Formula; Case; Method; Remark; Result
amorphous InGaZnO4 (cooled at 270 K/ps); "Zn atom (bonded to 3 O; to 4 O without the defect; 2.39 Å from the defect) at an O vacancy holding one H (charge +1; as H on metal; the missing O was bonded to 1 In, 1 Ga and 2 Zn; nearest metals Ga at 1.9 Å, Zn at 2.4 Å, Zn at 2.5 Å, In at 2.8 Å and Ga at 3.3 Å)"; r2SCAN meta-GGA; "such values missed their lab check; a learned potential made the glass"; "⁶⁷Zn C_Q 47.9 MHz; electric field gradient asymmetry parameter 0.66"
amorphous In-Zn oxide (In:Zn = 1:3); "Zn atom (bonded to 5 O; 3.85 Å from the defect) at interstitial H (charge -1; as a hydroxyl; nearest metals Zn at 2.2 Å, Zn at 2.4 Å, Zn at 2.4 Å, In at 2.6 Å and Zn at 2.7 Å)"; r2SCAN meta-GGA; "such values missed their lab check; a learned potential made the glass; it may ionize in a larger cell; metals trap two of the electrons, and in HSE06 such forms are almost never as stable as charge +1; includes a lasting rearrangement of the glass"; "⁶⁷Zn C_Q -12.6 MHz; electric field gradient asymmetry parameter 0.85"
a-In–Ga–Zn–O with cation ratio In:Ga:Zn = 1:3:6; Zn atom (bonded to 4 O at 1.95 to 2.07 Å), defect-free, quenched sample 3; HSE06 on r²SCAN geometries; "such values missed their lab check; a learned potential made the glass"; ⁶⁷Zn C_Q 28.1 MHz
a-In–Ga–Zn–O with cation ratio In:Ga:Zn = 1:3:2; "Zn atom (neighbours O at 1.90, 2.01, 2.08 and 2.20 Å; nearest metal Zn at 3.04 Å; 3.81 Å from the defect) at an O vacancy (charge +2; the missing O was bonded to 3 Ga; nearest metals Ga at 1.7 Å, Ga at 1.9 Å, Zn at 3.1 Å, Zn at 3.3 Å and Ga at 3.4 Å)"; HSE06 on r²SCAN geometries; "such values missed their lab check; a learned potential made the glass; includes a lasting rearrangement of the glass"; "⁶⁷Zn C_Q 40.1 MHz; electric field gradient asymmetry parameter 0.38"